First-principles data

formula  symmetry  system  method  remark  result  experiment
Ca2Mg7Tc(CN2)10  P-3m1  -  DFT (r2SCAN)  the magnetic order is undecided  net moment 0.03 μB/atom  -
AuIn2GaO5  C2/m  -  DFT (r2SCAN)  -  volume 13.6 Å³/atom  -
PtMoO$_5$  #2  treated as non-magnetic  r²SCAN+rVV10  -  volume 11.4 Å³/atom  -
CsCu$_6$F$_{18}$  #10  -  r²SCAN+U  -  net moment 0.00 μB/atom  -
Tl$_3$Ba$_3$HfIrTa$_4$O$_{18}$  #164  -  DFT (r2SCAN)  -  energy of formation -2.71 eV/atom  -
Si$_2$O$_3$NH  #160  -  the RPA on the volume (on r²SCAN's orbitals)  -  volume by the RPA 15.65 Å³ per atom  -
La$_3$Pd$_7$Ge$_4$  #12  -  DFT (r2SCAN)  -  net moment 0.00 μB/atom  -
LiMg$_2$Fe$_3$O$_4$(BO$_3$)$_2$  #55  -  r²SCAN+U  -  net moment 0.00 μB/atom  -
Sc$_{46}$Ta$_{15}$Al$_{47}$  #225  -  DFT (r2SCAN)  -  theoretical band gap 0.00 eV  -
TaPtCu  Pnma  (013) surface  DFT (r2SCAN)  -  work function 4.83 eV  -
Cd$_3$IrO$_6$  #148  -  DFT (r2SCAN)  -  bulk modulus 137 GPa  -
Ag$_3$As$_2$  #10  -  r²SCAN+rVV10  -  energy of formation 0.02 eV/atom  -
BiAuO(SO$_4$)  #14  -  r²SCAN+rVV10  -  energy of formation -1.15 eV/atom  -
K2Pt3TiCl12  P-1  start: HSE06  GW (G₀W₀@HSE06)  -  theoretical band gap 3.93 eV  -
NdMn$_2$GeSi  #107  -  DFT (r2SCAN)  -  bulk modulus 86 GPa  -
Ga16Si  P42/n  no spin  DFT (r2SCAN)  -  energy of formation 0.07 eV/atom  -
lithium indium diselenide (LiInSe$_2$)  #26  -  DFT (r2SCAN)  -  density 4.41 g/cm³; cohesive energy 3.31 eV/atom  LiInSe2 (orthorhombic, Pna21): density 4.47 g/cm³
Co$_2$RhSi  #216  -  DFT (r2SCAN)  -  largest atomic moment 1.77 μB; magnetisation 0.83 T; size of the spin polarisation at Fermi level 43 %  -
Rb$_2$Na$_2$InTi$_4$SbTe$_8$  #8  -  DFT (r2SCAN)  -  theoretical band gap 0.00 eV  -
CsRbSrSi$_4$  #146  -  DFT (r2SCAN)  -  volume 32.8 Å³/atom  -
Cu$_2$Mn$_3$Te$_4$  #121  -  r²SCAN+rVV10  -  density 5.81 g/cm³; cohesive energy 3.54 eV/atom  -
InZr$_2$TiN$_5$  #36  -  DFT (r2SCAN)  -  net moment 0.00 μB/atom  -
TiGeO$_4$  #65  -  DFT (r2SCAN)  -  mean linear thermal expansion at 300 K in the full quasi-harmonic approximation by r2SCAN 6.6 10⁻⁶/K; share of the positive part of the expansion at 300 K that modes with a negative Grüneisen parameter cancel, by r2SCAN 2 %  -
NaScMoO5  Pna21  no spin  DFT (r2SCAN)  -  theoretical least direct gap 3.25 eV  -
V$_9$Cr$_3$Cu$_3$Ga$_4$SiC$_4$  #146  treated as non-magnetic  DFT (r2SCAN)  -  density 7.03 g/cm³; cohesive energy 4.95 eV/atom; states at Fermi level 0.508 per eV per atom  -
LiZnCo$_4$Mo$_2$N$_8$  #111  -  DFT (r2SCAN)  -  largest atomic moment 2.02 μB; magnetisation 0.00 T; size of the spin polarisation at Fermi level 0.00 %; lead of parallel spins over the best other order -179 meV per magnetic atom  -
Cu2P2O7  P-1  -  r²SCAN+rVV10  -  density 4.20 g/cm³; energy above competing phases 10 meV/atom; cohesive energy 5.05 eV/atom  Cu2P2O7 (C2/c): density 4.15 g/cm³
CaZn$_2$Cl$_6$  #162  -  hybrid DFT (HSE06)  -  theoretical band gap 5.82 eV  -
SeIBr  Pna21  -  hybrid DFT (HSE06)  -  theoretical least direct gap 1.84 eV; theoretical band gap with spin-orbit coupling 1.69 eV  -
Tc$_5$RuSb  #11  -  DFT (r2SCAN)  -  density 10.57 g/cm³; energy above competing phases 86 meV/atom; cohesive energy 5.72 eV/atom; states at Fermi level 0.81 per eV per atom  -
iron digermanide (FeGe$_2$)  #225  (211) surface plane  DFT (r2SCAN)  -  surface energy 0.75 J/m2  -
Rb3SbTe4  Pnma  (230) surface  r²SCAN+rVV10  -  surface energy 0.29 J/m2  -